Calculated properties

[PET-OMat-S (machine-learned potential)] monoclinic Co2GePd2Si3 (space group Pm, no. 6) (remark: without LO-TO splitting): ω_max(Γ) = 395 cm^-1
[MACE-MPA-0 (machine-learned potential)] trigonal AlCuPt (space group P3m1, no. 156), pressure: 9 GPa (remark: without LO-TO splitting): ω_max(Γ) = 376 cm^-1
[PET-OMat-S (machine-learned potential)] Fe2CoNi (space group Pmm2) (remark: without LO-TO splitting): ω_max(Γ) = 282 cm^-1
[MACE-MPA-0 (machine-learned potential)] PtNi3Al4 (space group R3) (remark: without LO-TO splitting): ω_max(Γ) = 355 cm^-1
[MACE-MPA-0 (machine-learned potential)] PbZrO3 (space group P4mm), -0.75% biaxial strain in the (001) plane (remark: without LO-TO splitting): ω_max(Γ) = 557 cm^-1
[r²SCAN] Sn2CSi (space group P21/m) (remark: without LO-TO splitting): ω_max(Γ) = 710 cm^-1
[SevenNet-l3i5 (machine-learned potential)] tetragonal Co3GaMn3Sn (space group P4mm, no. 99) (remark: without LO-TO splitting): ω_max(Γ) = 311 cm^-1
[GGA-PBEsol] CsAsF6 (space group R-3), on the lattice of RbAsF6 (remark: without LO-TO splitting): ω_max(Γ) = 665 cm^-1
[PET-MAD-S 1.6 (machine-learned potential)] trigonal Se5Sn3Te (space group P31m, no. 157) (remark: without LO-TO splitting): ω_max(Γ) = 241 cm^-1
[GGA-PBE] rhombohedral AsLi5 (space group R32, no. 155) (remark: without LO-TO splitting): ω_max(Γ) = 427 cm^-1
[PET-OMAD-S (machine-learned potential)] trigonal zinc silicon nitride (ZnSiN2) (space group P3m1, no. 156), (0001) plane strained biaxially by +1.2% (remark: without LO-TO splitting): ω_max(Γ) = 1030 cm^-1
[GGA-PBE] tungsten telluride (WTe2), atomically thin sheet (remark: without LO-TO splitting): ω_max(Γ) = 239 cm^-1